Formula, Space group, System, Method, Remark, Result
monoclinic HfO2, P2_1/c, "defect pair of a nitrogen substitutional on oxygen and a nitrogen substitutional on oxygen (NO–NO), most stable geometry for each charge state", DFT (r2SCAN), the supercell may bias an open shell's anisotropy; not checked against measurements, "slope of the formation energy with tensile biaxial strain in the (001) plane (charge +3, Fermi level at the valence band top) -20 meV/%; slope of the formation energy with tensile strain under uniaxial stress along [100] (charge +3, Fermi level at the valence band top) 31 meV/%"
the reaction RuCl2(CO)3* → RuCl(CO)3* + Cl* on Ru(0001) precovered with 15.7 Zn per nm², -, 1.02 nm² cell, r²SCAN+rVV10//rev-vdW-DF2, the same calculation in rev-vdW-DF2 missed its lab check on clean surfaces' barriers; it may split as it lands, activation barrier from the adsorbed reactant 0.03 eV
ordered Hf0.5Zr0.5O2, Pc, "defect pair of a carbon substitutional on oxygen and a titanium substitutional on hafnium (CO–TiHf), polar orthorhombic phase, Hf and Zr in alternate (001) planes, charge -2, on the O site with 2 Hf at 2.12 to 2.24 Å and 2 Zr at 2.15 to 2.26 Å, atom: Zr with 6 O at 2.09 to 2.27 Å and 1 C at 2.16 Å, 2.2 Å from the defect", r²SCAN ΔSCF, "such values missed their lab check, which had only other elements", core-level Zr 3d binding-energy shift (relative to the perfect crystal) -1.35 eV; initial-state part of the Zr 3d shift (relative to the perfect crystal) -0.96 eV; final-state (screening) part of the Zr 3d shift (relative to the perfect crystal) -0.39 eV
InAlP2 in the P-4m2 structure with 3.12% substitution of Al by Zn (3.4×10²⁰ cm⁻³), -, "ordered alloy, neutral dopants in a periodic supercell, undoped r2SCAN lattice parameters, without SOC", LAK on r²SCAN geometries, the same calculation in HSE06 missed its lab check, optical effective mass (undoped host with as many holes in rigid bands) 0.636 m_e; unscreened plasma energy (undoped host with as many holes in rigid bands) 0.859 eV